- Li4As2O7 [P-1]: DFT (r2SCAN) electron effective mass along an axis tilted 12 degrees from [011] 0.52 m_e, electron effective mass m_e* at 14° from a 0.69 m_e, electron effective mass along an axis tilted 16 degrees from [01−1] 0.71 m_e
- Na2MgNpS4 [P2/m]: DFT (r2SCAN) m_e* along b 2.2 m_e, electron effective mass m_e* at 2° from a 11 m_e
- Cm2Cl5 [C2/c]: DFT (r2SCAN) m_e* along c 34 m_e
- KCrF4 [Cmcm]: r2SCAN+U electron m* (∥ a) 0.77 m_e, m_e* along c 1.1 m_e
- Ba2Ce2O5 [C2/m]: r2SCAN+U effective electron mass at 17° to the a* axis 0.68 m_e, m_e* along b 0.81 m_e, effective electron mass at 17° to the c direction 1.0 m_e
- BaHo2CuO5 [Pnma]: DFT (r2SCAN) m_e* along b 7.0 m_e, electron m* (∥ a) 14 m_e
- Rb3La2YS6 [C2/m]: r2SCAN+rVV10 m_e* along b 0.62 m_e, effective electron mass at 5° to the a* axis 0.63 m_e, effective electron mass at 5° to the c direction 0.70 m_e
- Pr5C2Cl9 [P-1]: DFT (r2SCAN) effective electron mass at 18° to the c direction 0.62 m_e, m_e* at 24° from b 1.6 m_e, effective electron mass at 4° to the a* axis 8.7 m_e